Calculated properties

Calculations on gaseous SnI (name: tin monoiodide) with binary-encounter-Bethe (BEB) theory on G0W0 levels//ωB97X-D3(BJ) (remark: not checked against measurements) yield a total electron-impact ionization cross section at 8 eV of 0.303 Å², a total electron-impact ionization cross section at 10 eV of 0.927 Å², a total electron-impact ionization cross section at 12 eV of 2.65 Å², a total electron-impact ionization cross section at 15 eV of 4.88 Å², a total electron-impact ionization cross section at 20 eV of 7.62 Å² and a total electron-impact ionization cross section at 30 eV of 10.3 Å².
Calculations on adsorbed I* on the (0001) facet of hexagonal ruthenium metal in P6_3/mmc (I at the square-microfacet, close-packed A step of an unreconstructed (01-19) surface (A and B steps alternate, terraces 10.5 Å wide on average), one I per 8.1 Å of step edge, with 2 Ru neighbours at the step edge, 2 at the step foot and 1 on the terrace) with PBEsol (remark: not checked against measurements) yield an energy relative to its best terrace site of -0.20 eV.
Calculations on the etch step (*O)SiF3 + H2O(g) + H2O(g) → *OH + H2O(g) + SiF3(OH)(g) (H2O breaking the last Si-O back bond, with a second H2O as the proton's relay; once the site has reacted with 2 HF) on α-cristobalite SiO2(101) with 4.9 single silanols per nm² (1.63 nm² cell) with HSE06-D3(BJ)//r2SCAN+rVV10 yield a calculated gap of the thin slab with its surface states (before the step) of 7.73 eV, a highest occupied level of the slab (before the step, relative to vacuum) of -9.20 eV, a lowest unoccupied level of the slab (before the step, relative to vacuum) of -1.47 eV, a calculated gap of the thin slab with its surface states (after the step, with any gaseous product gone) of 7.70 eV, a highest occupied level of the slab (after the step, with any gaseous product gone, relative to vacuum) of -9.10 eV and a lowest unoccupied level of the slab (after the step, with any gaseous product gone, relative to vacuum) of -1.39 eV.
Calculations on Pt on Al's site in YAl3N4 in Cm (an ordered alloy, on the 2a site with 4 N neighbours at a mean 1.95 Å) with r2SCAN yield a distance from the Pt atom to its nearest neighbour, N (charge -1) of 2.00 Å, a displacement of the Pt atom from the lattice site (charge -1) of 0.64 Å, a distance from the Pt atom to its nearest neighbour, N (charge -2) of 2.10 Å, a displacement of the Pt atom from the lattice site (charge -2) of 0.73 Å, a distance from the Pt atom to its nearest neighbour, N (charge -3) of 2.09 Å and a displacement of the Pt atom from the lattice site (charge -3) of 0.85 Å.
With r2SCAN, we obtain for an Nb atom occupying an W site in amorphous W4N (mean of the per-site values) (remark: not checked against measurements; a learned potential made the glass; only 2 sites gave a value; sites were chosen for an easy hop of the host's atom) a binding energy to a neighbouring W vacancy (positive if they attract) of 0.16 eV and an activation energy of the vacancy hop relative to W's own (barrier difference less binding) of -0.80 eV.
With PBEsol + a Boltzmann size-effect model, we obtain for Nb3B4 in Immm (averaged over orientations, single crystal with fully diffuse surfaces) (remark: not checked against measurements; its bulk resistivity comes from a calculation that missed its lab check) a square-wire resistivity at 295 K (5 nm wide) of 29.3 μΩ cm, a square-wire resistivity at 295 K (10 nm wide) of 19.0 μΩ cm, a square-wire resistivity at 295 K (20 nm wide) of 13.8 μΩ cm and a square-wire resistivity at 295 K (50 nm wide) of 10.8 μΩ cm.
Calculations on bond scission in Al(CH3)2Cl* to give Al(CH3)Cl* and CH3* on the IrAl(110) slab terminated by Al and Ir and precovered with iridium at 15.6 atoms/nm² (lateral cell area: 1.02 nm²) with r2SCAN+rVV10//rev-vdW-DF2 (remark: the same calculation in rev-vdW-DF2 missed its lab check on clean surfaces' barriers; a bond is so stretched that an adsorbate may be little more than its pieces; an adsorbed state may be short-lived; it may split as it lands; further bonds break past the saddle) yield an activation barrier from the adsorbed reactant of 0.41 eV.
With harmonic transition-state theory on optB88-vdW//rev-vdW-DF2, we obtain for SiH4* → SiH3* + H* on Co-precovered, Si-terminated CoSi2(111) (5.4 Co/nm²) (lateral cell area: 1.12 nm²) (remark: the same calculation in rev-vdW-DF2 missed its lab check on clean surfaces' barriers; an adsorbed state may be short-lived; it may split as it lands; no saddle was found on the path) a log10 of the forward rate constant in s⁻¹ (200 °C) of 11.8, a log10 of the forward rate constant in s⁻¹ (300 °C) of 12.2 and a log10 of the forward rate constant in s⁻¹ (400 °C) of 12.4.